Computed values

DFT (r2SCAN) gives Na2TiSe3 (P21/m) a theoretical band gap E_g of 0.79 eV. DFT (r2SCAN) gives Ni5Al3Si2 (Cmcm) an avg. Bader charge (Ni) of -1.26 e, an avg. Bader charge (Al) of 1.92 e and an avg. Bader charge (Si) of 0.27 e. DFT (r2SCAN) gives Li₃DyEr₂S₆ (C2/m) an electron band mass of 0.47 mₑ. DFT (r2SCAN) predicts that ScRh₂PdB (P4/mmm) has a formation energy of -0.78 eV atom⁻¹. r2SCAN+U gives PbVWO₆ (C2) a net magnetic moment μ of 0.11 μ_B/atom. DFT (r2SCAN) gives BaNb₃O₇N (Cm) a band-gap shift per unit pressure of 8.4 meV/GPa, a theoretical band-gap deformation potential dE_g/d ln V of -0.97 eV, a theoretical dE_g^dir/d ln V of -0.97 eV and a B of 116 GPa. DFT (r2SCAN) gives Cs₄KLiGa₂F₁₂ (R3̄m) a bulk modulus of 36 GPa. DFT (r2SCAN) gives Ti₁₉Se₂₀ (P1) a volume of 18.3 Å^3/atom. DFT (r2SCAN) gives CoIr₂Te₆ (C2/m) a magnetic moment at the Co site of 0.90 μ_B. DFT (r2SCAN) predicts that Ba2Mg6Zn (C2/m) has a volume-normalized absorption cross section of a small nanosphere in water (400–700 nm) of 22 μm²/μm³ and a volume-normalized absorption cross section of a small nanosphere in water (700–1350 nm) of 4.4 μm²/μm³. DFT (r2SCAN) gives Ti₄Pd₅Ag (P4/mmm) an avg. Bader charge (Ti) of 1.30 e, an avg. Bader charge (Pd) of -1.05 e and an avg. Bader charge (Ag) of 0.05 e. r2SCAN+rVV10 predicts that Nb₃SBr₄Cl₃ (P3m1) has an effective mass of holes in the a–b plane of 7.7 mₑ and an effective mass of holes in the c direction of 11 mₑ. DFT (r2SCAN) predicts that Y₃Pt₁₂Sn (P4/mmm) has a color coordinate L* of 80, a CIELAB a* of -1, a CIELAB yellow-blue coordinate b* of -6 and a C* (CIELAB color) of 6. r2SCAN+U predicts that Mg₂CoV₂O₈ (Cmce) has a modulus of rigidity of 67.3 GPa, a Young's modulus of 171 GPa, a Poisson's ratio ν of 0.27, a crystal density of 3.91 g/cm^3, a B of 124 GPa and a universal elastic anisotropy index of 0.06. r2SCAN+U shifted to the HSE06 gap predicts that ZnPaMo₂O₈ (I4̄) has a static index of refraction (electronic only) of 2.55, a high-frequency relative permittivity of 6.48, an optical constant n at 589 nm of 2.68, a Δn(λ → ∞) of 0.007, a birefringence (λ = 589 nm) of 0.061 and a direct optical absorption onset E_onset at 1 μm⁻¹ of 1.69 eV. DFT (r2SCAN) predicts that AgMg2F5 (Cmcm) has a 11 component of the elastic stiffness tensor in Voigt notation of 176 GPa, a 12 component of the elastic stiffness tensor in Voigt notation of 55.8 GPa, a 13 component of the elastic stiffness tensor in Voigt notation of 71.8 GPa, a 22 component of the elastic stiffness tensor in Voigt notation of 83.1 GPa, a 23 component of the elastic stiffness tensor in Voigt notation of 45.0 GPa and a 33 component of the elastic stiffness tensor in Voigt notation of 136 GPa.